First-principles data

1. Zr2Cu (space group I4/mcm, no. 140): PBEsol electrical resistivity at 300 K 107.7 uOhm cm